Computed values

When β-moly disilicide (-1.5% uniaxial deformation along [112̄0]) is calculated with HSE06 hybrid DFT, the optical absorption threshold at 10 per micron is 1.727 eV, the optical reflectivity at a wavelength of 589 nm is 50.20 %, the refractive index at a wavelength of 589 nm is 5.637, the imaginary part of the refractive index at 589 nm is 1.108, the refractive index at a wavelength of 193 nm is 3.208 and the imaginary part of the refractive index at 193 nm is 3.420. As measured, unstrained MoSi2 (C11b, I4/mmm) has a refractive index of 5.212 (single crystal, at 1239.8 nm, along c, ellipsometry).
When Y3GaO6 (space group Cmc21) (at 2.5 GPa) is calculated with r2SCAN meta-GGA, the optical absorption threshold at 10 per micron is 5.407 eV, the optical reflectivity at a wavelength of 589 nm is 11.07 %, the refractive index at a wavelength of 589 nm is 1.998, the imaginary part of the refractive index at 589 nm is 0.000, the refractive index at a wavelength of 193 nm is 2.516 and the imaginary part of the refractive index at 193 nm is 0.548.
When trigonal SrPbZn₂O₂S₂ (space group P3m1) (-1.2% uniaxial deformation along [112̄0]) is calculated with DD-r2SCANH, the optical absorption threshold at 10 per micron is 4.418 eV, the optical reflectivity at a wavelength of 589 nm is 15.97 %, the refractive index at a wavelength of 589 nm is 2.331, the imaginary part of the refractive index at 589 nm is 0.000, the refractive index at a wavelength of 193 nm is 2.628 and the imaginary part of the refractive index at 193 nm is 0.994.
We ran SCAN+rVV10 on monoclinic SrCaBi₄O₈ (space group Cm) and found that its optical absorption threshold at 10 per micron is 3.289 eV, its optical reflectivity at a wavelength of 589 nm is 17.39 %, its refractive index at a wavelength of 589 nm is 2.431, its imaginary part of the refractive index at 589 nm is 0.000, its refractive index at a wavelength of 193 nm is 1.970 and its imaginary part of the refractive index at 193 nm is 1.234.
We ran r2SCAN meta-GGA on tetragonal In₄Ga₃AlP₈ (space group P4̄m2) and found that its optical absorption threshold at 10 per micron is 2.632 eV, its optical reflectivity at a wavelength of 589 nm is 32.20 %, its refractive index at a wavelength of 589 nm is 3.614 and its imaginary part of the refractive index at 193 nm is 2.625.
We ran r2SCAN meta-GGA on tetragonal Cu₂HgSnS₄ (space group I4̄2m) (pressurized to 2 GPa) and found that its optical absorption threshold at 10 per micron is 1.490 eV, its optical reflectivity at a wavelength of 589 nm is 27.14 %, its refractive index at a wavelength of 589 nm is 2.822, its imaginary part of the refractive index at 589 nm is 0.940, its refractive index at a wavelength of 193 nm is 2.219 and its imaginary part of the refractive index at 193 nm is 1.577.
When cubic InSn₂TaO₆ (space group Fm3̄m) is calculated with r2SCAN meta-GGA, the optical absorption threshold at 10 per micron is 3.387 eV, the optical reflectivity at a wavelength of 589 nm is 23.16 %, the refractive index at a wavelength of 589 nm is 2.856, the refractive index at a wavelength of 193 nm is 1.577 and the imaginary part of the refractive index at 193 nm is 2.103.
We ran DFT (PBEsol) on monoclinic Na₄Y₂ScInS₈ (space group C2/m) (+1% equibiaxial strain in (100)) and found that its optical absorption threshold at 10 per micron is 2.550 eV, its optical reflectivity at a wavelength of 589 nm is 24.18 %, its refractive index at a wavelength of 589 nm is 2.932, its imaginary part of the refractive index at 589 nm is 0.083, its refractive index at a wavelength of 193 nm is 1.998 and its imaginary part of the refractive index at 193 nm is 1.779.
When trigonal HfPtS₃Te (space group P3m1) (+4.5% uniaxial deformation along [0001]) is calculated with TPSS, the optical absorption threshold at 10 per micron is 1.348 eV, the optical reflectivity at a wavelength of 589 nm is 36.25 %, the refractive index at a wavelength of 589 nm is 3.514, the imaginary part of the refractive index at 589 nm is 1.293, the refractive index at a wavelength of 193 nm is 1.924 and the imaginary part of the refractive index at 193 nm is 2.050.
We ran HSE06 hybrid DFT on tetragonal Sr₂Ca₂Bi₂Se (space group I4/mmm) (pressurized to 4 GPa) and found that its optical absorption threshold at 10 per micron is 1.620 eV, its optical reflectivity at a wavelength of 589 nm is 35.70 %, its refractive index at a wavelength of 589 nm is 3.724, its imaginary part of the refractive index at 589 nm is 0.923, its refractive index at a wavelength of 193 nm is 1.128 and its imaginary part of the refractive index at 193 nm is 1.708.
When cinnabar-type cadmium(II) telluride ([112̄0]–[0001] shear strain: +3.6%) is calculated with SCAN+rVV10, the optical absorption threshold at 10 per micron is 2.285 eV, the optical reflectivity at a wavelength of 589 nm is 36.23 %, the refractive index at a wavelength of 589 nm is 4.004, the imaginary part of the refractive index at 589 nm is 0.278, the refractive index at a wavelength of 193 nm is 1.149 and the imaginary part of the refractive index at 193 nm is 2.084. When unstrained CdTe (F-43m) is measured, the refractive index is 2.74 (at 1550 nm).
When K2AuAgTe2 (space group C2/m) is calculated with HSE06 hybrid DFT, the optical absorption threshold at 10 per micron is 2.426 eV, the optical reflectivity at a wavelength of 589 nm is 23.28 %, the refractive index at a wavelength of 589 nm is 2.865, the imaginary part of the refractive index at 589 nm is 0.030, the refractive index at a wavelength of 193 nm is 1.380 and the imaginary part of the refractive index at 193 nm is 1.599.
We ran DFT (PBEsol) on orthorhombic Pb₂SnTi₃O₉ (space group Cmmm) and found that its optical absorption threshold at 10 per micron is 2.585 eV, its optical reflectivity at a wavelength of 589 nm is 30.91 %, its refractive index at a wavelength of 589 nm is 3.503, its imaginary part of the refractive index at 589 nm is 0.059, its refractive index at a wavelength of 193 nm is 1.910 and its imaginary part of the refractive index at 193 nm is 2.143.
When monoclinic CuNbO₃ (space group P2₁/c) (-2% equibiaxial strain in (001)) is calculated with DFT (PBEsol), the optical absorption threshold at 10 per micron is 1.569 eV, the optical reflectivity at a wavelength of 589 nm is 35.56 %, the refractive index at a wavelength of 589 nm is 3.295, the imaginary part of the refractive index at 589 nm is 1.416, the refractive index at a wavelength of 193 nm is 2.111 and the imaginary part of the refractive index at 193 nm is 1.497.
When trigonal In₃Al₃P₂As₄ (space group P3m1) is calculated with r2SCANh, the optical absorption threshold at 10 per micron is 2.838 eV, the optical reflectivity at a wavelength of 589 nm is 28.62 %, the refractive index at a wavelength of 589 nm is 3.295, the imaginary part of the refractive index at 589 nm is 0.137, the refractive index at a wavelength of 193 nm is 1.819 and the imaginary part of the refractive index at 193 nm is 2.886.
We ran M06 on CdPb3SSe3 (space group Immm) (Imm2 order with 42% unlike pairs) and found that its optical absorption threshold at 10 per micron is 2.411 eV, its optical reflectivity at a wavelength of 589 nm is 38.08 %, its refractive index at a wavelength of 589 nm is 4.217, its imaginary part of the refractive index at 589 nm is 0.165, its refractive index at a wavelength of 193 nm is 0.817 and its imaginary part of the refractive index at 193 nm is 2.036.
When orthorhombic ThTeF₂ (space group Pmmn) is calculated with r2SCAN meta-GGA, the optical absorption threshold at 10 per micron is 1.997 eV, the optical reflectivity at a wavelength of 589 nm is 28.70 %, the refractive index at a wavelength of 589 nm is 3.183, the imaginary part of the refractive index at 589 nm is 0.600, the refractive index at a wavelength of 193 nm is 1.681 and the imaginary part of the refractive index at 193 nm is 1.754.
When Ba4Al2Ge2AsP (space group Pm) is calculated with HSE06 hybrid DFT, the optical absorption threshold at 10 per micron is 1.149 eV and the imaginary part of the refractive index at 193 nm is 1.828.
When monoclinic Cu₂MnSiSSe₃ (space group Cm) is calculated with LC-ωPBE (remark: doubtful: the result may have an error that comes from the set-up or the analysis), the optical absorption threshold at 10 per micron is 7.545 eV.
We ran DFT (PBEsol) on triclinic CaGe₂O₅ and found that its optical absorption threshold at 10 per micron is 4.359 eV, its optical reflectivity at a wavelength of 589 nm is 11.89 %, its refractive index at a wavelength of 589 nm is 2.052, its imaginary part of the refractive index at 589 nm is 0.000, its refractive index at a wavelength of 193 nm is 2.332 and its imaginary part of the refractive index at 193 nm is 0.595.
When trigonal InSbSSe₂ (space group P3m1) (+1% uniaxial deformation along [112̄0]) is calculated with r2SCAN+rVV10, the optical absorption threshold at 10 per micron is 1.751 eV, the optical reflectivity at a wavelength of 589 nm is 48.31 %, the refractive index at a wavelength of 589 nm is 4.615, the imaginary part of the refractive index at 589 nm is 2.045, the refractive index at a wavelength of 193 nm is 1.079 and the imaginary part of the refractive index at 193 nm is 1.625.
When monoclinic PbGe₃Te₄ (space group Pm) is calculated with SCAN0 (remark: doubtful: the cells may differ in a second way, such as a distortion that only some of them made, so their differences needn't come from the stated change), the optical absorption threshold at 10 per micron is 1.934 eV, the optical reflectivity at a wavelength of 589 nm is 53.14 %, the refractive index at a wavelength of 589 nm is 6.022, the imaginary part of the refractive index at 589 nm is 1.448, the refractive index at a wavelength of 193 nm is 1.159 and the imaginary part of the refractive index at 193 nm is 2.346.
When monoclinic Y2O3 (space group C2/m) (at 20 GPa) is calculated with r2SCAN meta-GGA, the optical absorption threshold at 10 per micron is 5.689 eV, the optical reflectivity at a wavelength of 589 nm is 12.15 %, the refractive index at a wavelength of 589 nm is 2.070, the imaginary part of the refractive index at 589 nm is 0.000, the refractive index at a wavelength of 193 nm is 2.696 and the imaginary part of the refractive index at 193 nm is 0.423. Measurements on Y2O3 (B, C2/m) at ambient pressure find a refractive index of 1.97 (at 589 nm).
When tetragonal oxygen (space group P4₂/mnm) (pressurized to 8 GPa) is calculated with r2SCAN+D4, the optical absorption threshold at 10 per micron is 6.204 eV, the optical reflectivity at a wavelength of 589 nm is 4.550 %, the refractive index at a wavelength of 589 nm is 1.542, the imaginary part of the refractive index at 589 nm is 0.000, the refractive index at a wavelength of 193 nm is 2.153 and the imaginary part of the refractive index at 193 nm is 0.414. In the lab, O2 (solid) at ambient pressure shows a refractive index of 1.25 (4 K).
We ran r2SCAN meta-GGA on monoclinic indium orthoniobate (space group P2/c) (under uniaxial strain of +1.5% in the [010] direction, other dimensions fixed) and found that its optical absorption threshold at 10 per micron is 4.161 eV, its optical reflectivity at a wavelength of 589 nm is 15.69 %, its refractive index at a wavelength of 589 nm is 2.312, its imaginary part of the refractive index at 589 nm is 0.000, its refractive index at a wavelength of 193 nm is 1.885 and its imaginary part of the refractive index at 193 nm is 1.325.
When MoSe2 (space group P-6m2) is calculated with DFT-LDA, the optical absorption threshold at 10 per micron is 1.773 eV, the optical reflectivity at a wavelength of 589 nm is 44.81 %, the refractive index at a wavelength of 589 nm is 4.864, the imaginary part of the refractive index at 589 nm is 0.932, the refractive index at a wavelength of 193 nm is 1.137 and the imaginary part of the refractive index at 193 nm is 2.183. Experiment gives MoSe2 (P63/mmc) a refractive index of 4.22.
When tetragonal Sr₂OTe (space group P4/nmm) (pressurized to 8 GPa) is calculated with GW (G₀W₀@PBEsol), the optical absorption threshold at 10 per micron is 4.021 eV, the optical reflectivity at a wavelength of 589 nm is 15.38 %, the refractive index at a wavelength of 589 nm is 2.290, the imaginary part of the refractive index at 589 nm is 0.000, the refractive index at a wavelength of 193 nm is 2.409 and the imaginary part of the refractive index at 193 nm is 1.279.
When orthorhombic YSc₃AlN₅ (space group Imm2) is calculated with HSE06 hybrid DFT, the optical absorption threshold at 10 per micron is 2.556 eV, the optical reflectivity at a wavelength of 589 nm is 25.96 %, the refractive index at a wavelength of 589 nm is 3.068, the imaginary part of the refractive index at 589 nm is 0.166, the refractive index at a wavelength of 193 nm is 2.630 and the imaginary part of the refractive index at 193 nm is 1.374.
When Li2HgSiSSe3 (space group Cm) is calculated with r2SCAN meta-GGA, the optical absorption threshold at 10 per micron is 2.428 eV, the optical reflectivity at a wavelength of 589 nm is 24.94 %, the refractive index at a wavelength of 589 nm is 2.979, the imaginary part of the refractive index at 589 nm is 0.204, the refractive index at a wavelength of 193 nm is 2.168 and the imaginary part of the refractive index at 193 nm is 1.236.
We ran r2SCAN-L on monoclinic As₄Se₂S₃ (space group C2/c) and found that its optical absorption threshold at 10 per micron is 1.692 eV, its optical reflectivity at a wavelength of 589 nm is 35.90 %, its refractive index at a wavelength of 589 nm is 3.717, its refractive index at a wavelength of 193 nm is 1.809 and its imaginary part of the refractive index at 193 nm is 1.776.
When triclinic Te₂O₃F₂ (space group P1̄) (under uniaxial strain of +3.6% in the [100] direction, other dimensions fixed) is calculated with rev-vdW-DF2, the optical absorption threshold at 10 per micron is 3.554 eV, the optical reflectivity at a wavelength of 589 nm is 16.25 %, the refractive index at a wavelength of 589 nm is 2.350, the imaginary part of the refractive index at 589 nm is 0.000, the refractive index at a wavelength of 193 nm is 2.074 and the imaginary part of the refractive index at 193 nm is 1.394.
We ran r2SCAN+rVV10 on H4NiO2F2 (space group C2/m) and found that its optical absorption threshold at 10 per micron is 6.448 eV, its optical reflectivity at a wavelength of 589 nm is 4.803 %, its refractive index at a wavelength of 589 nm is 1.561, its imaginary part of the refractive index at 589 nm is 0.000, its refractive index at a wavelength of 193 nm is 1.897 and its imaginary part of the refractive index at 193 nm is 0.136.